Computed values

The (105) surface of Ta2Nb3Re5 [P4/mmm] was studied in r2SCAN, where its work function equals 4.7 eV. Within r2SCAN, Cu2CdGeO4 [C2/c] is found to have a density of 6.40 g/cm^3, a decomposition energy (negative if stable) of 51 meV/atom and an E_coh of 4.18 eV per atom. ordered Mg0.5Zn0.5As [Pca21] was studied in r2SCAN+rVV10, where its average volume per atom equals 21 A^3/atom. Within r2SCAN, Cs6PtGa4S10 [Immm] is found to have a formation energy of -1.2 eV per atom.